harmonic phonons in HSE06 (as a correction to r²SCAN's) gives MgPd3O6 (Cmmm) (element: Mg) a root-mean-square displacement of Mg along one axis at 0 K by HSE06 of 0.059 Å and a root-mean-square displacement of Mg along one axis at 298 K by HSE06 of 0.096 Å.
harmonic phonons in HSE06 (as a correction to r²SCAN's) predicts that ordered Mg0.2Cd0.8O (C2/m) (element: Mg) has a root-mean-square displacement of Mg along one axis at 0 K by HSE06 of 0.0544 Å and a root-mean-square displacement of Mg along one axis at 298 K by HSE06 of 0.084 Å.